Computed values

At the PBEsol on r2SCAN+rVV10 geometries level, an m-HfO2 (001) slab in vacuum (P21/c, 6 cation layers) (after adsorption of 2 HCl per 26 Å² on each of the two surfaces) (remark: not checked against measurements; sensitive to the arrangement of H) shows a magnitude of the difference between its faces' vacuum levels of 0.00 eV.
At the r2SCAN+rVV10 level, an m-ZrO2 (100) slab in vacuum (P21/c, 6 cation layers) (after adsorption of 1 HCl per 28 Å² on each of the two surfaces) (remark: not checked against measurements; sensitive to the arrangement of H) shows a magnitude of the difference between its faces' vacuum levels of 0.00 eV and a change in ionisation energy from the bare film (from the bulk band edge, mean of both faces) of 0.91 eV.
At the r2SCAN on r2SCAN+rVV10 geometries level, an isolated slab with 6 metal-atom layers built from bulk ferroelectric Pca21 Hf0.5Zr0.5O2 in the (010) orientation (polar along c, Hf and Zr ordered in alternate layers, after adsorption of 2 HF on each face of the 27 Å² cell) (remark: not checked against measurements; sensitive to the arrangement of H) shows a magnitude of the difference between its faces' vacuum levels of 0.00 eV.